Simulation summary

Within DFT-PBE, CoZrP in Pnma is found to have a lattice parameter a of 6.337 angstrom, a lattice parameter b of 3.697 angstrom and a length of lattice vector c of 7.152 angstrom.

Within DFT-PBEsol, chalcopyrite magnesium silicon nitride (+2% [110] uniaxial strain) is found to have a lattice parameter a of 4.662 angstrom, a length of lattice vector c of 7.841 angstrom, a density of 3.134 g/cm3, an average distance from each atom to its closest neighbor of 1.842 angstrom, a shortest bond length from Mg to its first coordination sphere of 2.103 angstrom and a longest Mg bond length in the first coordination shell of 2.113 angstrom. Experiment gives unstrained MgSiN2 (Pna21) a density of 3140 kg/m³ (ceramic, 300 K).

ZrSSe in P-3m1 was studied in PBE+D3(BJ), where its lattice parameter a equals 3.682 angstrom, its length of lattice vector c equals 11.77 angstrom, its density equals 4.860 g/cm3 and its average distance from each atom to its closest neighbor equals 2.621 angstrom.

Within DFT-PBEsol, NbRuSr$_2$O$_6$ in P4/mmm (at p = 3 GPa) is found to have a lattice parameter a of 5.563 angstrom, a length of lattice vector c of 3.953 angstrom, a density of 6.313 g/cm3, an average distance from each atom to its closest neighbor of 2.122 angstrom, a shortest bond length from Sr to its first coordination sphere of 2.782 angstrom and a longest Sr bond length in the first coordination shell of 2.789 angstrom.

Within DFT-PBEsol, Li2TaNbO6 in R3 (+2% biaxial strain in the (0001) plane) is found to have a lattice parameter a of 5.240 angstrom, a length of lattice vector c of 13.64 angstrom, a density of 5.894 g/cm3, an average distance from each atom to its closest neighbor of 1.949 angstrom, a shortest bond length from Ta to its first coordination sphere of 1.914 angstrom and a longest Ta bond length in the first coordination shell of 2.084 angstrom.

Within DFT (LDA), TiZrHf$_2$O$_8$ in P-4m2 (biaxial ε$_∥$ = +2.4%, (001) plane) is found to have a lattice parameter a of 3.999 angstrom, a length of lattice vector c of 9.940 angstrom, a density of 6.520 g/cm3, an average distance from each atom to its closest neighbor of 2.018 angstrom, a shortest bond length from Zr to its first coordination sphere of 2.062 angstrom and a lattice strain Δd/d$_0$ of the (001) planes of -2.891 %.

Within DFT-PBE, ordered Sc$_{0.8}$Al$_{0.2}$N in I4/mmm (at p = 10 GPa) is found to have a lattice parameter a of 3.106 angstrom, a length of lattice vector c of 21.76 angstrom, a density of 4.380 g/cm3, an average distance from each atom to its closest neighbor of 2.122 angstrom, a shortest bond length from N to its first coordination sphere of 2.052 angstrom and a longest N bond length in the first coordination shell of 2.269 angstrom.

Within DFT-PBE, AuFeMg in Amm2 (at p = 5 GPa) is found to have a lattice parameter a of 4.337 angstrom, a lattice parameter b of 8.552 angstrom, a length of lattice vector c of 4.975 angstrom, a density of 9.975 g/cm3, an average distance from each atom to its closest neighbor of 2.641 angstrom and an average nearest-neighbor distance at the 12-coordinate Fe site of 2.779 angstrom.